Computed values

| Compound | Symmetry | Functional | Average electron effective mass [mₑ] |
|---|---|---|---|
| K₂LiPuBr₆ | P2₁/c, monoclinic | r²SCAN+rVV10 | 48.00 |
| C₁₂H₂₂Br₂ | C2/c, monoclinic | r²SCAN+rVV10 | 0.76 |